- zirconium tantalum aluminum carbide Zr3TaAl2C2 (P3m1), -1.5% axial strain in the [0001] direction: r²SCAN mean transverse strain 0.403 %
- scandium indium sulfide ScInS3, freestanding sheet, with the lattice vectors of ScInSe3: GGA-PBE mean distance to the nearest neighbour 2.504 Å, height between the outermost atoms 6.042 Å, mean distance from the S site to its first shell of neighbours 2.612 Å
- intermetallic AuAlSn2 (P-3m1): r²SCAN density of states within about 0.2 eV of the Fermi level 0.355 states/eV per atom, mean Fermi velocity 7.650 10⁵ m/s
- lead strontium titanium oxide PbSrTi2O6 (Amm2): MACE-MPA-0 (machine-learned potential) bulk modulus 68 GPa